Simulation summary

crystal  symmetry  method  result
Nb6WCN6  P3m1, #156  PET-OMat-S (machine-learned potential)  elastic constant C44 198.5 GPa; Poisson's ratio (Hill average) 0.228
MoRu2Ni2  I4mm  SevenNet-0 (machine-learned potential)  elastic constant C44 85.47 GPa; Poisson's ratio (Hill average) 0.431; longitudinal speed of sound in a polycrystal 5.718 km/s; transverse speed of sound in a polycrystal 1.985 km/s; elastic Debye temperature 285.1 K
W-Pd-Cu compound WPd5Cu4  P4/mmm, #123  PET-MAD-S 1.6 (machine-learned potential)  elastic constant C44 106.2 GPa; Poisson's ratio (Hill average) 0.329; longitudinal speed of sound in a polycrystal 4.592 km/s; transverse speed of sound in a polycrystal 2.317 km/s; elastic Debye temperature 323.8 K
Rh-Pt-Zn compound RhPt2Zn  I4/mmm, #139  PET-OMat-S (machine-learned potential)  elastic constant C44 83.85 GPa; Poisson's ratio (Hill average) 0.358; longitudinal speed of sound in a polycrystal 4.251 km/s; transverse speed of sound in a polycrystal 1.996 km/s; elastic Debye temperature 272.4 K
TaMoFe4  P-3m1  EAM (force field)  elastic constant C44 77.95 GPa; Poisson's ratio (Hill average) 0.321; longitudinal speed of sound in a polycrystal 5.615 km/s; transverse speed of sound in a polycrystal 2.883 km/s; elastic Debye temperature 408.0 K
NiAs-type MgTe  P63/mmc  MACE-MPA-0 (machine-learned potential)  elastic constant C44 18.57 GPa; Poisson's ratio (Hill average) 0.300; longitudinal speed of sound in a polycrystal 4.062 km/s; transverse speed of sound in a polycrystal 2.169 km/s; elastic Debye temperature 241.7 K
ordered Hg0.25Zn0.75S0.25Te0.75  P3m1, #156  Stillinger-Weber (force field)  elastic constant C44 20.36 GPa; Poisson's ratio (Hill average) 0.345; longitudinal speed of sound in a polycrystal 3.865 km/s; transverse speed of sound in a polycrystal 1.881 km/s; elastic Debye temperature 209.5 K
RbCdBiCl6 (rubidium cadmium bismuth chloride)  P312, #149  PET-OMAD-S (machine-learned potential)  elastic constant C44 5.74 GPa; highest zone-centre vibration of the computed cell 243.3 cm⁻¹; Poisson's ratio (Hill average) 0.342; longitudinal speed of sound in a polycrystal 2.367 km/s; transverse speed of sound in a polycrystal 1.161 km/s; elastic Debye temperature 121.1 K
Hf4In2BN  P-3m1, #164  PET-MAD-S 1.6 (machine-learned potential)  elastic constant C44 68.46 GPa; Poisson's ratio (Hill average) 0.208; longitudinal speed of sound in a polycrystal 4.142 km/s; transverse speed of sound in a polycrystal 2.515 km/s; elastic Debye temperature 317.7 K
Zn7S2Te5  R3m, #160  SevenNet-l3i5 (machine-learned potential)  elastic constant C44 18.50 GPa; Poisson's ratio (Hill average) 0.321
ZrPtSi (zirconium platinum silicide)  P-62m, #189  DFT (PBEsol)  elastic constant C44 107.7 GPa; Poisson's ratio (Hill average) 0.298; longitudinal speed of sound in a polycrystal 5.438 km/s; transverse speed of sound in a polycrystal 2.916 km/s; elastic Debye temperature 383.8 K
ZrTiAg  I4mm  EAM (force field)  elastic constant C44 54.70 GPa; Poisson's ratio (Hill average) 0.374; longitudinal speed of sound in a polycrystal 4.479 km/s; transverse speed of sound in a polycrystal 2.009 km/s; elastic Debye temperature 250.3 K
Ti-Rh-Cu compound Ti6RhCu  I4/mmm, #139  PET-MAD-S 1.6 (machine-learned potential)  elastic constant C44 83.44 GPa; Poisson's ratio (Hill average) 0.320; longitudinal speed of sound in a polycrystal 5.563 km/s; transverse speed of sound in a polycrystal 2.862 km/s; elastic Debye temperature 380.3 K
BaBePH  P3m1, #156  DFT (PBEsol)  elastic constant C44 55.38 GPa; Poisson's ratio (Hill average) 0.200; longitudinal speed of sound in a polycrystal 5.381 km/s; transverse speed of sound in a polycrystal 3.296 km/s; elastic Debye temperature 422.7 K
CuHg2AlSe4 (copper mercury aluminum selenide)  I-4, #82  r2SCAN meta-GGA  elastic constant C44 29.07 GPa; Poisson's ratio (Hill average) 0.343; longitudinal speed of sound in a polycrystal 3.617 km/s; transverse speed of sound in a polycrystal 1.770 km/s; elastic Debye temperature 201.7 K
AuCu4  I4/m  EAM (force field)  elastic constant C44 80.11 GPa; Poisson's ratio (Hill average) 0.387; longitudinal speed of sound in a polycrystal 4.749 km/s; transverse speed of sound in a polycrystal 2.043 km/s; elastic Debye temperature 294.3 K
Ti4AlC2S  P-6m2, #187  PET-MAD-S 1.6 (machine-learned potential)  elastic constant C44 135.7 GPa; Poisson's ratio (Hill average) 0.179; longitudinal speed of sound in a polycrystal 8.476 km/s; transverse speed of sound in a polycrystal 5.300 km/s; elastic Debye temperature 735.5 K
Ni-Ag-Cu compound NiAgCu2  R3m, #160  MACE-MPA-0 (machine-learned potential)  elastic constant C44 38.31 GPa; Poisson's ratio (Hill average) 0.340; longitudinal speed of sound in a polycrystal 4.499 km/s; transverse speed of sound in a polycrystal 2.216 km/s; elastic Debye temperature 312.1 K
Co2PdNi2  I4/mmm  EAM (force field)  elastic constant C44 101.5 GPa; Poisson's ratio (Hill average) 0.335; longitudinal speed of sound in a polycrystal 5.201 km/s; transverse speed of sound in a polycrystal 2.593 km/s; elastic Debye temperature 379.6 K
BaPd2GeAs  I4/mmm  PET-OMAD-S (machine-learned potential)  elastic constant C44 44.70 GPa; Poisson's ratio (Hill average) 0.326; longitudinal speed of sound in a polycrystal 4.068 km/s; transverse speed of sound in a polycrystal 2.067 km/s; elastic Debye temperature 252.5 K
Ga2TeSe4  I4/m, #87  PET-OMAD-S (machine-learned potential)  elastic constant C44 22.71 GPa; highest zone-centre vibration of the computed cell 275.0 cm⁻¹; Poisson's ratio (Hill average) 0.136; longitudinal speed of sound in a polycrystal 3.148 km/s; transverse speed of sound in a polycrystal 2.043 km/s; elastic Debye temperature 227.7 K
CaYS2 (calcium yttrium sulfide)  P63/mmc, #194  SevenNet-0 (machine-learned potential)  elastic constant C44 34.27 GPa; Poisson's ratio (Hill average) 0.298; longitudinal speed of sound in a polycrystal 5.607 km/s; transverse speed of sound in a polycrystal 3.008 km/s; elastic Debye temperature 353.3 K
La-Au-Ga compound La2Au2Ga  P4/mbm, #127  PET-MAD-S 1.6 (machine-learned potential)  elastic constant C44 28.00 GPa; Poisson's ratio (Hill average) 0.388; longitudinal speed of sound in a polycrystal 3.062 km/s; transverse speed of sound in a polycrystal 1.310 km/s; elastic Debye temperature 149.2 K
Zr-Ir-Au-Al compound Zr3Ir2AuAl3  P-62m, #189  PET-MAD-S 1.6 (machine-learned potential)  elastic constant C44 102.1 GPa; Poisson's ratio (Hill average) 0.308; longitudinal speed of sound in a polycrystal 4.977 km/s; transverse speed of sound in a polycrystal 2.622 km/s; elastic Debye temperature 335.1 K